| Crystal | Symmetry | Case | Theory | Substitution energy [eV] |
|---|---|---|---|---|
| Cd3Hg3Se2Te4 | P1, No. 1 | selenium-site antimony (Sb_{Se}) (site 1 of 2), 1 of 4 replaced | PET-OMat-S (machine-learned potential) | 1.48 |